Computed values

| Crystal | Space group | Case | Theory | Remark | Result |
|---|---|---|---|---|---|
| YNiP2 | I-4m2 | (100) surface, 3.8 Å film | r2SCAN+rVV10 | - | electron work function 4.01 eV |
| CaNbO3 | #166 | - | PBEsol+DMFT | - | largest paramagnetic-state d-shell local moment at long times 0.189 μB; instantaneous d-shell moment (maximum over sites) 1.489 μB; m*/m_band 1.205 |
| BaPd2Ge | #194 | - | PET-OMat-S (machine-learned potential) | without LO-TO splitting | highest optical phonon frequency at Γ 175 cm⁻¹ |
| NaCdAs | #62 | (010) slab, 8.9 Å thick | WC | - | surface energy 0.59 J/m² |
| Nb6CN2 | #162 | (10-10) slab, 4.6 Å thick | rev-vdW-DF2 | doubtful: it includes the strain energy of another functional's geometry | surface energy 2.85 J/m² |
| MgRhZn | #139 | (001) slab, 20.4 Å thick | r²SCAN | - | electron work function 3.81 eV |
| In4P3Sb | R3m | (11-20) surface, 10.7 Å film | r²SCAN | - | mean NN distance 2.575 Å; film thickness measured between the outermost atomic centers 9.882 Å; minimum nearest-neighbour distance 2.510 Å |
| Au5Ag6Cu | #71 | (001) slab, 18.1 Å thick | HSE | - | electron work function 4.50 eV |
| Sr2TeBr2 | #164 | - | r²SCAN | - | calculated E_g^dir 3.755 eV |
| HgCd2 | I4/mmm | (001) surface, 4.3 Å film | TASK | doubtful | electron work function 4.20 eV |
| Mg2Pd3Sn3 | #193 | substitutional Cd on the Mg site (Cd_Mg), site fraction 1/8 | GGA-PBEsol | - | substitution energy E_sub 0.52 eV |
| Ni2SiO4 | #227 | substitutional Na on the Si site (Na_Si), site fraction 1/8 | r²SCAN | - | lattice parameter along the a axis 8.092 Å; avg. dopant–NN distance (4 neighbors) 2.126 Å; relative change in mean atomic volume 1.892 % |